In-Ga-O in the amorphous phase (In:Ga at. ratio 1:2), Ga atom (bonded to 5 O; to 6 O without the defect; 2.10 Å from the defect) at an O vacancy (charge 0; the missing O was bonded to 2 In and 2 Ga; nearest metals In at 1.8 Å, Ga at 2.1 Å, Ga at 2.1 Å, In at 2.6 Å and Ga at 3.3 Å) | r2SCAN (remark: not checked against measurements; a learned potential made the glass; with the core hole its sign may differ) | initial-state gallium 1s core-electron binding energy minus its mean value in the film without defects: 0.22 eV | defect-induced initial-state shift in the Ga 1s binding energy of the same atom: 0.50 eV
amorphous In-Ga-Zn oxide (In:Ga:Zn = 2:1:1), Ga atom (bonded to 4 O; 3.97 Å from the defect) at interstitial H (charge +1; as a hydroxyl; nearest metals Ga at 2.3 Å, In at 2.6 Å, In at 2.8 Å, Ga at 3.1 Å and In at 3.2 Å) | r2SCAN (remark: not checked against measurements; a learned potential made the glass; includes a lasting rearrangement of the glass; without the cell's charged background, about 0.2 eV higher per unit of positive charge; with the core hole its sign may differ) | initial-state gallium 1s core-electron binding energy minus its mean value in the film without defects: 0.01 eV | defect-induced initial-state shift in the Ga 1s binding energy of the same atom: -0.04 eV
In-Ga-O in the amorphous phase (In:Ga at. ratio 1:5), Ga atom (bonded to 4 O; 3.42 Å from the defect) at an O vacancy (charge 0; the missing O was bonded to 3 Ga; nearest metals Ga at 1.5 Å, Ga at 1.6 Å, Ga at 2.1 Å, Ga at 3.3 Å and Ga at 3.4 Å) | r2SCAN (remark: not checked against measurements; a learned potential made the glass; with the core hole its sign may differ) | initial-state gallium 1s core-electron binding energy minus its mean value in the film without defects: -0.09 eV | defect-induced initial-state shift in the Ga 1s binding energy of the same atom: -0.06 eV
amorphous Ga-Zn oxide (Ga:Zn = 1:5), Ga atom (bonded to 4 O; 2.86 Å from the defect) at an O vacancy holding one H (charge -1; as H on metal; the missing O was bonded to 2 Ga and 1 Zn; nearest metals Ga at 1.6 Å, Zn at 2.0 Å, Ga at 2.9 Å, Zn at 3.0 Å and Zn at 3.3 Å) | r2SCAN (remark: not checked against measurements; a learned potential made the glass; metals trap two of the electrons, and in HSE06 such forms are almost never as stable as charge +1; without the cell's charged background, about 0.2 eV higher per unit of positive charge; with the core hole its sign may differ) | initial-state gallium 1s core-electron binding energy minus its mean value in the film without defects: -0.09 eV | defect-induced initial-state shift in the Ga 1s binding energy of the same atom: -0.11 eV